First-principles data

formula; symmetry; functional; result
In2Al2AsP3; P3m1; DFT (r2SCAN); calculated minimum direct band gap 1.519 eV
TaCr; Pm-3m; DFT (LDA); "mean density of states in a window of roughly ±0.2 eV centred on E_F 0.870 states/eV per atom; mean Fermi speed 5.393 10⁵ m/s; Voigt–Reuss–Hill shear modulus 74.18 GPa; Young's modulus E in the Hill approximation 202.6 GPa; elastic modulus C11 419.2 GPa; elastic modulus C12 166.2 GPa"